Simulation summary

[r2SCAN meta-GGA] monoclinic Ac2NSeI [C2/m]: static εr = 13.5
[GGA-PBEsol] tetragonal CsRbInGaO4 [I-4], at a pressure of 3 GPa: static εr = 10.4
[GGA-PBEsol] BeCd3S4 [P-43m], +1% biaxial strain in the (001) plane, other dimensions held: static εr = 9.7
[GGA-PBEsol] RaSrBr4 [R-3m]: static εr = 8.5
[GGA-PBEsol] SrCa2Sb2 [P-3m1]: static εr = 14.3
[r²SCAN+D3(BJ)-ATM] rhombohedral MgAgCl3 (magnesium silver chloride) [R-3]: static εr = 7.8
[r²SCAN+D3(BJ)] LaInO3 [P63/mmc]: static εr = 18.6 [observed: LaInO3 (perovskite, Pnma): static permittivity 39]
[GGA-PBEsol] trigonal Mg2CdZn3O6 (magnesium cadmium zinc oxide) [P3m1], biaxially strained by -0.8% in the (10-10) plane: static εr = 19.0
[GGA-PBEsol] orthorhombic Ga3AlPAs3 [Pmm2], biaxially strained by +3% in the (001) plane (remark: doubtful): static εr = 14.9
[GGA-PBEsol] tialite (dialuminium titanium pentaoxide), -2.4% uniaxial deformation along [010]: static εr = 13.9
[SG4] cubic CaGeF6 [Fm-3m], at a pressure of 4 GPa: static εr = 4.6
[GGA-PBEsol] Na3GaP2O8 [C2/m]: static εr = 11.8